First-principles data

hexagonal BN, Si_{B}-v_{N}, at the measured lattice, charge -1, spin 1/2, about C2 symmetry, nucleus: B with 3 N at 1.40 to 1.44 Å, 4.13 Å from the atom with the most spin, mean of 2 alike
functional: HSE06
remark: in a test radical the isotropic part was over 25% off the all-electron value
isotropic ¹¹B hyperfine coupling a: 3.01 MHz
axial ¹¹B hyperfine coupling b (A∥ = a + 2b): 0.86 MHz